Computed values

ordered Ba0.5Sr0.5Pd2Sn2 (space group P-1) was studied in BEEF-vdW, where its DOS within ~0.4 eV of EF equals 0.497 states/eV per atom.
Within HSE06+D3(BJ), Nb3MoS8 (space group R3m) ((0001) in-plane biaxial strain of -1.5%) is found to have a DOS within ~0.4 eV of EF of 0.431 states/eV per atom, a strain energy per atom of 7.358 meV/atom and an average of the two in-plane principal stresses (tension taken as positive) of -4.606 GPa.
La4Pd3O8 (space group I4/mmm) ((001) in-plane biaxial strain of +0.8%) was studied in DFT-PBEsol, where its DOS within ~0.4 eV of EF equals 0.152 states/eV per atom, its strain energy per atom equals 2.342 meV/atom and its average of the two in-plane principal stresses (tension taken as positive) equals 3.261 GPa.
Within DFT-HSE06, Ti3AlCN (space group P-3m1) is found to have a DOS within ~0.4 eV of EF of 0.332 states/eV per atom.